Computed values

Within SevenNet-l3i5 (machine-learned potential), Ni3AuCu2Sn2 (Amm2, orthorhombic) (under uniaxial strain of +3% in the [001] direction, other dimensions fixed) is found to have an E_strain of 6.073 meV per atom and an axial stress under uniaxial loading (tensile positive) of 4.313 GPa.
Pd6CuAuIn2 (P-1, triclinic) ((001) in-plane biaxial strain of +1.6%) was studied in PET-OMat-S (machine-learned potential), where its E_strain equals 5.538 meV per atom and its average in-plane normal stress (+ tensile, − compressive) equals 3.285 GPa.
Within DFT-PBEsol, Pd7In (I4/mmm, tetragonal) (uniaxial [001] strain of -4.5%) (remark: doubtful) is found to have an E_strain of 7.543 meV per atom.
Within SevenNet-l3i5 (machine-learned potential), K3AlF6 (Fm-3m) (+1% biaxial strain in the (001) plane) is found to have an E_strain of 0.926 meV per atom and an average in-plane normal stress (+ tensile, − compressive) of 0.878 GPa.